| compound | space group | system | method | result |
|---|---|---|---|---|
| Pb2 S6 Ti1 | P-3m1 | -0.75% (0001) biaxial strain | PBE+D3(BJ) | cell parameter a 3.656 Å; lattice constant c 16.95 Å; crystal density 5.540 g cm⁻³; avg. NN distance rNN 2.594 Å; d_min(Pb–first shell) 2.651 Å; longest Pb–X distance (X = first-shell neighbor) 2.654 Å |
| Y3Sc3InN7 | R3m | +1.5% biaxial strain in the (0001) plane | PBEsol | cell parameter a 3.362 Å; lattice constant c 55.67 Å; crystal density 5.616 g cm⁻³; avg. NN distance rNN 2.341 Å; d_min(In–first shell) 2.353 Å; longest In–X distance (X = first-shell neighbor) 2.355 Å |
| Ba3 O9 Sn2 Zr1 | P-3m1 | - | PBE | cell parameter a 5.927 Å; lattice constant c 7.261 Å; crystal density 6.651 g cm⁻³; avg. NN distance rNN 2.262 Å |
| Pr2Ni2O5 | Pbam | - | PBE+U | cell parameter a 5.734 Å; lattice constant b 10.08 Å; lattice constant c 3.949 Å |